formula & system & theory & mean bond length from Ru to the ligand's phenolic O [Å] & ⟨r(Ru–OH2)⟩ [Å] & hydrogen-bond number N$_{HB}$ (donor: solute, acceptor: outer waters) & number of hydrogen bonds accepted from outer-sphere water molecules \\
\hline
[Ru(C$_6$H$_4$O$_2$)$_2$(H$_2$O)$_2$]⁻ in aqueous solution & octahedral, doublet, ligand bound by 4 phenolic O; ligand, in any protonation state: catecholate & B3LYP-D4/C-PCM with 12 explicit outer waters & 2.034 & 2.125 & 4 & 8 \\